Er2Al3N5 [Cmc2_1, #36]
functional: r²SCAN
ρ_calc: 6.60 g/cc
E_hull (compound itself excluded from the hull): 162 meV per atom